Simulation summary

formula; space group; case; functional; remark; net magnetic moment [μB per atom]; expt.
Co4Pd5PtNi2; P1, #1; P1 ordering, 25% unlike pairs; HSE06; doubtful: the cells may be in different spin or electronic states, so their differences needn't come from the stated change; 1.02; -
MnPdP; P-62m, #189; magnetic configuration: parallel; PBEsol; -; 0.93; -
Fe5CoPd2Ni2; P4/mmm, #123; +2% (001) biaxial strain; LDA; -; 1.70; -
Cu2Cr3TaS8; R-3m; -; WC; not the ground state; 0.62; -
CoSnF6; R-3; -; PBEsol+SOC; -; 0.37; -
D019 Mn3Ge; -; -; MS-PBEl; -; 2.45; Mn3Ge (D0_22, I4/mmm): saturation moment per atom 0.23 μB (298 K, composition Mn3.4Ge)
CaFeIrGe2; I-4m2, #119; (100) biaxial strain, ε∥ = +1.5%, ε⊥ = 0; HSE06; -; 0.65; -
TiV2NbO8; C222, #21; -; SOGGA; -; 0.24; -
LaCoPtSi2; P4/nmm, #129; fixed LaIrPtSi2 cell; LDA; -; 0.08; -
Fe2Pd3Au; P4/mmm, #123; AFM, alternating (110) planes; PBEsol; -; 0.00; -
UPt2Ge2; P4/nmm; -; LDA; -; 0.41; -
NbCoNi2Al4; P4/mmm, #123; -; MS-B86bl; -; 0.16; -
Pb2CrWO6; Fm-3m, #225; -0.8% [110] uniaxial strain; PBEsol; -; 0.20; -
half-Heusler DyAuPb; -; -; LDA; -; 1.61; -
CMn2; C2/m, #12; magnetic configuration: parallel; HSE06; -; 1.85; -
NpCuPO; P4/nmm, #129; +0.8% [001] uniaxial strain; HSE06; -; 0.75; -